Calculated properties

Q: What does SevenNet-0 (machine-learned potential) give for a HfZn2O4(010) slab in Pbam, #55 (14.4 Å thick layer)?
A: The γ_surf is 0.4 J m⁻².